DFT results

formula	space group	case	functional	remark	result
rutile TiO2	P4_2/mnm	Tc_Ti center, spin-polarized, total moment 2 μB at charge state +1 and 3 μB at charge state 0	HISS	depends on the cell's size; such values missed their lab check	emission FWHM at 0 K for electron capture in charge state +1 0.59 eV
4H-SiC	-	F_i–Si_C pair, C site with quasi-cubic stacking, spin magnetic moments of 1 μB in the +2 charge state and 0 μB in the +1 charge state, with the +2 state in a metastable atomic configuration	DD-r²SCAN	one charge is never the lowest (negative U); such values missed their lab check	emission FWHM at 0 K for electron capture in charge state +2 0.37 eV
wurtzite GaN	-	Ca_Ga–B_Ga pair, spin-polarized, total moment 1 μB at charge state 0 and 0 μB at charge state -1	DD-r²SCAN	such values missed their lab check	emission FWHM at 0 K for electron capture in charge state 0 0.43 eV; free-to-bound emission linewidth at 0 K (hole capture in charge state -1) 0.40 eV
bixbyite In2O3	Ia-3	v_O–v_In pair, In site surrounded by 6 O atoms averaging 2.19 Å away, m_tot(q = +3) = 2 μB, m_tot(q = +2) = 1 μB	DD-r²SCAN	the same atoms are lower as another defect; such values missed their lab check	emission FWHM at 0 K for electron capture in charge state +3 0.48 eV
wurtzite AlN	-	As_Al center, spin-polarized, total moment 0 μB at charge state +2 and 1 μB at charge state +1	HISS	one charge is never the lowest (negative U); such values missed their lab check	emission FWHM at 0 K for electron capture in charge state +2 0.58 eV; free-to-bound emission linewidth at 0 K (hole capture in charge state +1) 0.80 eV
zinc-blende BN	-	Ni_B center, spin-polarized, total moment 2 μB at charge state -1 and 1 μB at charge state -2	DD-r²SCAN	such values missed their lab check	free-to-bound emission linewidth at 0 K (hole capture in charge state -2) 0.52 eV
Si2N2O	Cmc2_1	Mn_Si center, spin-polarized, total moment 3 μB at charge state 0 and 4 μB at charge state -1	HISS	such values missed their lab check	emission FWHM at 0 K for electron capture in charge state 0 0.67 eV; free-to-bound emission linewidth at 0 K (hole capture in charge state -1) 0.60 eV
diamond cubic Si	Fd-3m	interstitial C, net spin 0 μB at charge 0 and 1 μB at charge -1	r2SCAN	such values missed their lab check	free-to-bound emission linewidth at 0 K (hole capture in charge state -1) 0.14 eV
α-Al2O3	R-3c	v_O–C_Al pair, M_tot = 0 μ_B at q = +1, M_tot = 1 μ_B at q = 0, metastable state at q = 0	HISS	one charge is never the lowest (negative U); such values missed their lab check	emission FWHM at 0 K for electron capture in charge state +1 0.85 eV; free-to-bound emission linewidth at 0 K (hole capture in charge state 0) 0.87 eV
alpha-quartz SiO2	P3221	C on O's site next to interstitial Cu, net spin 1 μB at charge -2 and 0 μB at charge -3, in a metastable form at charge -3	DD-r²SCAN	one charge is never the lowest (negative U); an unsure charge correction; such values missed their lab check	free-to-bound emission linewidth at 0 K (hole capture in charge state -3) 0.59 eV
monoclinic HfO2	P2_1/c	N_i–Ti_Hf pair, M_tot = 0 μ_B at q = +3, M_tot = 1 μ_B at q = +2, metastable state at q = +2	HISS	it has rearranged away from the named sites; the host also self-traps holes; such values missed their lab check	free-to-bound emission linewidth at 0 K (hole capture in charge state +2) 0.57 eV
HfZrO4	Pc	C on O's site next to interstitial H, on the O site with 2 Hf + 1 Zr neighbours at a mean 2.11 Å, net spin 1 μB at charge 0 and 0 μB at charge -1, in a metastable form at charge -1	r2SCAN	one charge is never the lowest (negative U); the host also self-traps holes; such values missed their lab check	free-to-bound emission linewidth at 0 K (hole capture in charge state -1) 0.47 eV